Computed values

Formula, Space group, Case, Method, Remark, Cleaving energy [J m-2]
Bi4Sb2Te9, "C2/m, No. 12", "nanosheet, 1-layer", MACE-MPA-0+D3(BJ) (machine-learned potential), -, 0.49
GeBiSbTe4, "R3m, No. 160", "nanosheet, 2L", LDA, -, 0.44
MnCl3, P3212, "sheet, 2 layers", r²SCAN+rVV10, not the ground state, 0.18
Pb3SiC2, "P3m1, No. 156", "nanosheet, 2L", rev-vdW-DF2, doubtful, 0.46
GeSSe, "P3m1, No. 156", "nanosheet, 2L", PET-OMat-S+D3(BJ) (machine-learned potential), -, 0.34
BiSbSe2Te, R3m, "sheet, 2 layers", PBE+D3(BJ), -, 0.43
ZrSnSe4, P2/m, "sheet, 1 layer", LDA, -, 0.22
NiClI, "R3m, No. 160", "nanosheet, 2L", MACE-MPA-0+D3(BJ) (machine-learned potential), -, 0.31
ZrSeTe, "P3m1, No. 156", "nanosheet, 1-layer", LDA, -, 0.30
In4TeSe2S, "Cm, No. 8", "nanosheet, 1-layer", PBE+D3(BJ), -, 0.30
Sn2TeS2Se, "Cm, No. 8", "nanosheet, 1-layer", LDA, -, 0.31
rhombohedral Bi2Se3, R-3m, "sheet, 2 layers", PBE+D3(BJ), -, 0.41
Mo2S2SeTe, Cm, "sheet, 1 layer", PBE+D3(BJ), -, 0.62
ordered In0.5Ga0.5Se, "P3m1, No. 156", "nanosheet, 2L", PBE+D3(BJ), -, 0.31
InGaSeTe, Cm, "sheet, 3 layers", LDA, -, 0.34
BiSbTe3, "P2/m, No. 10", "nanosheet, 1-layer", SevenNet-0+D3(BJ) (machine-learned potential), -, 0.43
beta-GaS, P63/mmc, "sheet, 2 layers", PBE+D3(BJ), -, 0.29
3R-MoS2, R3m, "sheet, 3 layers", PET-OMat-S+D3(BJ) (machine-learned potential), -, 0.50
antimony tritelluride, "Pnma, No. 62", "nanosheet, 1-layer", PBE+D3(BJ), -, 0.45
InSe, R3m, "sheet, 1 layer", PET-MAD-S 1.6+D3(BJ) (machine-learned potential), -, 0.30
antimony tribromide, "R-3, No. 148", "nanosheet, 4L", PET-OMAD-S+D3(BJ) (machine-learned potential), -, 0.30
Hf2ZrS6, C2/m, "sheet, 1 layer", PBE+D3(BJ), -, 0.40
2H-lead diiodide, -, "nanosheet, 1-layer", LDA, -, 0.17
Hf3ZrS4Se4, P3m1, "sheet, 1 layer", PBE+D3(BJ), -, 0.43